Calculated properties

intermetallic Cu18Ga [R-3, #148] was studied in r2SCAN, where its states at the Fermi level equals 0.29 per eV per atom.

V2RhPd [P4/mmm] was studied in r2SCAN, where its unscreened plasma energy of free electrons equals 4.60 eV, its least unscreened plasma energy over polarisations equals 4.45 eV, its lowest plasmon equals 11.30 eV, its plasmonic quality −ε1/ε2 at 633 nm equals 0.19, its sunlight absorbed by an opaque piece equals 35 % and its daylight through a 10 nm film equals 14 %.

tungsten ruthenium boride (WRuB) [Pnma, #62] was studied in r2SCAN, where its reflectance (450 nm) equals 56 %, its reflectance (550 nm) equals 54 %, its reflectance (633 nm) equals 58 % and its reflectance (650 nm) equals 58 %.

copper zinc tungsten oxide (CuZnW2O8) [P1, #1] was studied in r2SCAN, where its elastic constant (C45) equals 3.0 GPa, its elastic constant (C46) equals 1.1 GPa and its elastic constant (C56) equals 3.1 GPa.

Within r2SCAN, intermetallic VZn2 [Cmcm, #63] is found to have a mean Bader basin volume (V) of 12.4 Å³ and a mean Bader basin volume (Zn) of 14.7 Å³.

Within r2SCAN shifted to the HSE06 gap, Ba2CaCdCu2O6 [P4/mmm, #123] is found to have a refractive index at 589 nm (across c) of 3.54 and a refractive index at 589 nm (along c) of 2.37.

Within r2SCAN+rVV10, LiPb2BiSe4 [P2/m] is found to have an electrons per atom (filled shells, Pb 6s) of 1.9, a band centre from the valence band top (filled shells, Pb 6s) of -7.42 eV, an electrons per atom (filled shells, Pb 6p) of 1.6, an electrons per atom (filled shells, Bi 6s) of 1.9, a band centre from the valence band top (filled shells, Bi 6s) of -10.72 eV and an electrons per atom (filled shells, Bi 6p) of 2.3.

Within r2SCAN+rVV10 shifted to the HSE06 gap, AcBrFI [R3m, #160] is found to have a refractive index at long wavelengths of 1.93, an electronic permittivity of 3.72, a refractive index at 589 nm of 1.97, a birefringence at long wavelengths of 0.025, a birefringence at 589 nm of 0.028 and a Abbe number of 29.